When SiHCl2(NHMe), 150 °C is calculated with PBE-D3, the E$_{TS}$ on oxide is 0.31 eV, the reaction energy on oxide is -0.30 eV, the log₁₀ S (selectivity for oxide) is -6.23 and the log10 of the fractional coverage of the slower surface is -4.39.
We ran PBE-D3 on GeH2Me(NMe2), 100 °C and found that its E$_{TS}$ on oxide is -0.03 eV, its reaction energy on oxide is -0.41 eV, its log₁₀ S (selectivity for oxide) is 8.33 and its log10 of the exposure required to coat the hole, in Pa·s is 2.27.
When SiH(NMe2)2(N1CCC1), 120 °C is calculated with B3LYP-D3(BJ), the E$_{TS}$ on oxide is 0.11 eV and the reaction energy on oxide is -0.81 eV.
We ran PBE-D3 on (t-Bu)2MeSiOMe at 200 °C and found that its E$_{TS}$ on oxide is 1.02 eV, its reaction energy on oxide is -0.35 eV and its log10 of the fractional coverage of the slower surface is -4.56.